First-principles data

(11-20)-oriented AlB2-type CaGa2 surface [#191], thickness t = 10.8 Å by DFT-r2SCAN => calculated E_g 0.00 eV